Calculated properties

When the reaction CH3CH(CH3)NC(CH3)(O)NCH(CH3)CH3* → iPr-amd* + O* on Co(0001) (iPr-amd: N,N'-diisopropylacetamidinate) is calculated with RPBE//rev-vdW-DF2 (remark: not checked against measurements), the ΔE_r (each adsorbed species calculated separately) is -1.70 eV.